DFT results

| Crystal | Method | Remark | Result |
|---|---|---|---|
| P-3m1 PtSe2 (0001)/F-43m GaN (110) interface, coincidence cell 2 | r2SCAN+rVV10 | this method failed a lab check: work of separation | ideal work of separation 0.522 J m-2 |
| P6/mmm YSi2 (10-10)/Pa-3 RuS2 (100) interface | r2SCAN+rVV10 | this method failed a lab check: work of separation | ideal work of separation 2.34 J m-2 |
| Ir (111)/BaWO4 (001) interface | r2SCAN+rVV10 | this method failed a lab check: a work of adhesion's change between two substrates | ideal work of separation 0.750 J m-2; W_ad (capped at 2γ_metal) 0.752 J m-2; θ_c 138 deg |
| P6/mmm YbSi2 (10-11)/Pnma Bi2S3 (100) interface | r2SCAN+rVV10 | this method failed a lab check: work of separation | ideal work of separation 0.669 J m-2 |
| Pm-3n Nb3Te(111) on Pmn21 TaIrTe4(001) | r2SCAN+rVV10 | - | ideal work of separation 1.63 J m-2; minimum distance across the interface d_min 2.78 angstrom; work function of Nb3Te minus that of TaIrTe4 -0.927 eV |
| R-3m Sb2Te2Se (0001)/F-43m InP (111)A interface, coincidence cell 2 | r2SCAN+rVV10 | - | ideal work of separation 0.405 J m-2; minimum distance across the interface d_min 3.20 angstrom; interfacial dipole energy -0.356 eV |
| P6_3/m Ca5P3O12F (0001)/P6_3/mmc BaAgSb (0001) interface | r2SCAN+rVV10 | - | ideal work of separation 0.714 J m-2; minimum distance across the interface d_min 2.70 angstrom; interfacial dipole energy 0.286 eV |
| P4/mmm TiAlN2 (001) [rock salt (100)]/P6_3/mmc MnAs (10-10) interface | r2SCAN+rVV10 | - | ideal work of separation 1.97 J m-2; minimum distance across the interface d_min 2.56 angstrom; work function of TiAlN2 minus that of MnAs -3.25 eV |
| F-43m ZnSe (111)B/P6_3mc CdBr2 (0001) [4H polytype] interface, coincidence cell 2 | r2SCAN+rVV10 | - | ideal work of separation 0.323 J m-2; minimum distance across the interface d_min 2.54 angstrom; interfacial dipole energy 0.856 eV |
| Fm-3m Ag (110)/Pnma Ca2SiO4 (100) interface | r2SCAN+rVV10 | this method failed a lab check: work of separation | ideal work of separation 0.880 J m-2 |
| Fm-3m Cu (110)/F-43m GaN (110) interface | r2SCAN+rVV10 | this method failed a lab check: work of separation | ideal work of separation 2.00 J m-2 |
| Pnma Sr2Ge (100)/I-42d CuGaS2 (103) interface | r2SCAN+rVV10 | - | ideal work of separation 1.60 J m-2; minimum distance across the interface d_min 2.25 angstrom; interfacial dipole energy -3.06 eV |
| Pnma NdGaO3 (100)/I-42d CuGaSe2 (110) interface, coincidence cell 2 | r2SCAN+rVV10 | - | ideal work of separation 1.29 J m-2; minimum distance across the interface d_min 1.89 angstrom; interfacial dipole energy -1.23 eV |
| F-43m GaAs (110)/Cmcm BaCu4S3 (011) interface | r2SCAN+rVV10 | - | ideal work of separation 0.715 J m-2; minimum distance across the interface d_min 2.28 angstrom; interfacial dipole energy 0.628 eV |
| Fm-3m TiC (100)/Ibam SiSe2 (010) interface | r2SCAN+rVV10 | this method failed a lab check: work of separation | ideal work of separation 0.372 J m-2 |
| Imm2 SrSi6N8 (010)/P2_1 HfZrO4 (001) [ferroelectric hafnia (100)] interface | r2SCAN+rVV10 | - | ideal work of separation 2.47 J m-2; minimum distance across the interface d_min 1.66 angstrom; interfacial dipole energy 1.22 eV |